Simulation summary

C<sub>14</sub>Fe<sub>6</sub>La<sub>7</sub>Li (Amm2) by DFT-r2SCAN -> formation energy -0.20 eV per atom
BiF<sub>6</sub>KTl (Pmmm) by DFT-r2SCAN -> formation energy -2.50 eV per atom
Ge<sub>2</sub>SiSr<sub>2</sub> (Cmcm) by DFT-r2SCAN -> formation energy -0.55 eV per atom
Ga<sub>2</sub>O<sub>2</sub>Ti (P2<sub>1</sub>2<sub>1</sub>2) by DFT-r2SCAN -> formation energy -1.76 eV per atom
BaFe<sub>2</sub>GeSe<sub>6</sub> (P4/mbm) by DFT-r2SCAN -> formation energy -0.59 eV per atom
HfSn<sub>3</sub>Ta<sub>2</sub> (Amm2) by DFT-r2SCAN -> formation energy -0.08 eV per atom
Co<sub>8</sub>Fe<sub>3</sub>Ga<sub>4</sub>Ta (P4/mmm) by DFT-r2SCAN -> formation energy -0.20 eV per atom
Al<sub>8</sub>Co<sub>2</sub>Fe<sub>2</sub>Zr (P4/nmm) by DFT-r2SCAN -> formation energy -0.43 eV per atom
Bi<sub>2</sub>Se<sub>3</sub> (P2<sub>1</sub>/c) by r²SCAN+D4 -> formation energy -0.36 eV per atom; vs experiment: Bi2Se3 (R-3m): formation enthalpy -139.95 kJ/mol
Cr<sub>3</sub>H<sub>12</sub>K<sub>2</sub>Na (C2/c) by DFT-r2SCAN -> formation energy -0.16 eV per atom
N<sub>3</sub>PaV (Pnma) by DFT-r2SCAN -> formation energy -1.52 eV per atom
LiO<sub>4</sub>SiV (Cmcm) by DFT-r2SCAN -> formation energy -2.75 eV per atom